At the r²SCAN+rVV10 level, NiSe2 (Pnma) shows a total magnetic moment per atom of 0.00 μ_B/atom.